* MoWSeTe3 (space group Pm), (001) biaxial strain, ε = +2%: PBE+D3(BJ) longest Mo bond length in the first coordination shell 3.025 Å, ε_⊥ (normal to the (001) plane) -2.150 %
* Sn3ZrS8 (space group Pm), in the TiSn3S8 lattice: HSE06 calculated band gap 0.9 eV